[DFT-PBEsol] spinel MnRh2O4, neutral vacant manganese site, periodic cell with 28 atoms (remark: doubtful: the moment doesn't fit the electron count, so bands are partly filled on this k-mesh): total spin moment m_s of the cell = 5.332 Bohr magnetons, largest single-site spin moment (m_max) = 4.155 Bohr magnetons
[DFT-PBE] InSe, zinc at the indium position in a sheet, 1 in every 24 substituted (remark: doubtful: a missing or small moment may come from starting with too little spin, or none): total spin moment m_s of the cell = 0.000 Bohr magnetons, largest single-site spin moment (m_max) = 0.000 Bohr magnetons